Computed values

According to r2SCAN meta-GGA, a Be–Be defect pair (Be_Ga–Be_Ga) in GaN (charge -1, Cs symmetry, local vibrational mode: the 9th highest of 9, in a phonon gap) has a modal KE fraction on the defect Be with the smaller d_min(Be–N) of 0.61, a fractional contribution to the kinetic energy of the mode from one nitrogen atom located 1.72 Å from the defect beryllium of 0.06, a fractional contribution to the kinetic energy of the mode from one nitrogen atom located 1.71 Å from the defect beryllium of 0.06, a fractional contribution to the kinetic energy of the mode from one nitrogen atom located 1.77 Å from the defect beryllium of 0.04, a mode kinetic energy fraction on the defect Be with the longer nearest-neighbor Be–N distance of 0.04 and a fractional contribution to the kinetic energy of the mode from one nitrogen atom located 1.70 Å from the defect beryllium of 0.02.
According to r2SCAN meta-GGA, a H–Mo defect pair (H_i–Mo_W) in 2H-WSe2 (2H polytype, at the measured lattice, charge +1, Cs symmetry, local vibrational mode: the highest of 3 found about its light atoms) has a KE(defect H)/KE(mode) of 1 and an angle between the c axis and the displacement of the defect H atom of 90 °.
According to r2SCAN meta-GGA, a H–vacancy defect pair (H_i–V_Ge) in alpha-quartz GeO2 in P3121, #152 (charge -3, C1 symmetry, local vibrational mode: the 3rd highest of 3, mostly of atoms other than the defect's H, in a phonon gap) has a fractional contribution to the kinetic energy of the mode from one oxygen atom located 1.05 Å from the defect hydrogen of 0.69, a kinetic energy fraction of the mode localized on a Ge atom near the defect of 0.15 and a kinetic energy fraction of the mode localized on an O atom near the defect of 0.07.
At the r2SCAN meta-GGA level, a Mg–C defect pair (Mg_Hf–C_O) in HfO2 in Pca21, #29 (charge +4, at a 4-fold site of O, C1 symmetry, local vibrational mode: the 4th highest of 4) shows a KE(defect C)/KE(mode) of 0.78, a fraction of the mode's kinetic energy on an O atom 1.30 Å from the defect's C (larger fraction of 2 such atoms) of 0.09, a fractional contribution to the mode's kinetic energy from the smaller contributor of 2 oxygen atoms 1.30 Å from the defect's carbon of 0.06 and a fractional contribution to the kinetic energy of the mode from one oxygen atom located 1.27 Å from the defect carbon of 0.05.
At the r2SCAN meta-GGA level, a Si–C defect pair (Si_B–C_As) in cubic BAs (charge 0, C3v symmetry, local vibrational mode: the 8th highest of 9, 2-fold degenerate, in a phonon gap) shows a KE(defect C)/KE(mode) of 0.25, a KE(defect Si)/KE(mode) of 0.24, a fraction of the mode's kinetic energy on a B atom 1.72 Å from the defect's C atom (largest fraction among 3 such atoms) of 0.10, a kinetic energy fraction of the mode localized on the 2nd largest contributor of the 3 B neighbors at 1.72 Å from the defect C of 0.10, a mode KE fraction on one B at 1.72 Å from defect C (3rd highest of 3 values) of 0.10 and a kinetic energy distribution (KED) fraction for the most strongly contributing of 3 As atoms located 2.33 Å from the defect Si of 0.03.
At the r2SCAN meta-GGA level, a vacancy–Be defect pair (V_P–Be_In) in InP (charge +2, C3v symmetry, local vibrational mode: the 3rd highest of 4 found about its light atoms, in a phonon gap) (remark: the defect has a further local mode, which wasn't calculated; further local modes may be missing) shows a KE(defect Be)/KE(mode) of 0.20, a fraction of the mode's kinetic energy on a P atom 2.16 Å from the defect's Be atom (largest fraction among 3 such atoms) of 0.18, a kinetic energy fraction of the mode localized on the 2nd largest contributor of the 3 P neighbors at 2.16 Å from the defect Be of 0.17 and a mode KE fraction on one P at 2.16 Å from defect Be (3rd highest of 3 values) of 0.16.
According to r2SCAN meta-GGA, an O–O defect pair (O_As–O_As) in AlAs (charge +2, C2v symmetry, local vibrational mode: the 10th highest of 10 found about its light atoms, in a phonon gap) (remark: further local modes may be missing) has a fractional contribution to the kinetic energy of the mode from one aluminum atom located 1.90 Å from the defect oxygen of 0.19, a kinetic energy distribution (KED) fraction for the most strongly contributing of 4 Al atoms located 1.94 Å from the defect O of 0.06, a KE(Al)/KE(mode) for Al at 1.94 Å from defect O (2nd highest ratio of 4 such atoms) of 0.06, a fractional contribution to the mode's kinetic energy from the defect's other oxygen atom of 0.06, a fractional contribution of one of the defect's two oxygen atoms to the kinetic energy of the mode of 0.05 and a kinetic energy distribution (KED) fraction for the 3rd most contributing of 4 Al atoms located 1.94 Å from the defect O of 0.05.
According to r2SCAN meta-GGA, a B–B defect pair (B_Mg–B_Mg) in MgO (charge -1, C2v symmetry, local vibrational mode: the 5th highest of 5, mostly of atoms other than the defect's B and B) (remark: may lie within the host's longitudinal optical band) has a squared amplitude of the normalized mass-weighted eigenvector on a nearby O atom (larger value of 2 such atoms) of 0.12, a fraction of the mode's kinetic energy on a nearby O atom (smaller contribution of 2 such atoms) of 0.11, a fraction of the mode's kinetic energy on an O atom 1.51 Å from the defect's B (larger fraction of 2 such atoms) of 0.10, a fractional contribution to the mode's kinetic energy from the smaller contributor of 2 oxygen atoms 1.51 Å from the defect's boron of 0.09, a squared amplitude of the normalized mass-weighted eigenvector on a nearby Mg atom (larger value of 2 such atoms) of 0.07 and a fraction of the mode's kinetic energy on a nearby Mg atom (smaller contribution of 2 such atoms) of 0.07.
At the r2SCAN meta-GGA level, a Ti–B defect pair (Ti_Hf–B_Si) in hafnon (HfSiO4) (charge -1, C2v symmetry, local vibrational mode: the 4th highest of 4, mostly of atoms other than the defect's B, in a phonon gap) shows a fraction of the mode's kinetic energy on an O atom 1.52 Å from the defect's B (larger fraction of 2 such atoms) of 0.27, a fractional contribution to the mode's kinetic energy from the smaller contributor of 2 oxygen atoms 1.52 Å from the defect's boron of 0.27, a fraction of the mode's kinetic energy on an O atom 1.48 Å from the defect's B (larger fraction of 2 such atoms) of 0.17, a fractional contribution to the mode's kinetic energy from the smaller contributor of 2 oxygen atoms 1.48 Å from the defect's boron of 0.17 and a KE(defect B)/KE(mode) of 0.05.
At the r2SCAN meta-GGA level, Si substituting for Ga in GaP (charge +1, Td symmetry, local vibrational mode: the only one, 3-fold degenerate) shows a KE(defect Si)/KE(mode) of 0.55, a fraction of the mode's kinetic energy on a P atom 2.29 Å from the defect's Si atom (largest fraction among 4 such atoms) of 0.10, a kinetic energy fraction of the mode localized on the 2nd largest contributor of the 4 P neighbors at 2.29 Å from the defect Si of 0.10, a mode KE fraction on one P at 2.29 Å from defect Si (3rd highest of 4 values) of 0.10 and a fraction of the mode's kinetic energy on a P atom 2.29 Å from the defect's Si atom (4th largest fraction among 4 such atoms) of 0.10.
According to r2SCAN meta-GGA, a Cu–Al defect pair (Cu_Zn–Al_Zn) in ZnO (charge 0, C1 symmetry, local vibrational mode: the 3rd highest of 7) (remark: the structure may be metastable in r2SCAN) has a KE(defect Al)/KE(mode) of 0.36, a fraction of the mode's kinetic energy on an O atom 1.80 Å from the defect's Al (larger fraction of 2 such atoms) of 0.33, a fractional contribution to the mode's kinetic energy from the smaller contributor of 2 oxygen atoms 1.80 Å from the defect's aluminum of 0.22 and an angle between the c axis and the displacement of the defect Al atom of 31 °.
At the r2SCAN meta-GGA level, B on Si's site next to C on Si's site in 4H-SiC in P63mc (4H polytype, charge 0, C1 symmetry, local vibrational mode: the 3rd highest of 5 found about its light atoms, mostly of atoms other than the defect's C and B, in a phonon gap) (remark: further local modes may be missing) shows a proportion of the vibrational mode's kinetic energy localised on the carbon neighbour with the greater share among the 2 at 1.69 Å from the defect's carbon of 0.03 and an E_kin(atom)/E_kin(mode) for C at 1.69 Å from the defect C (smaller ratio of 2 such atoms) of 0.02.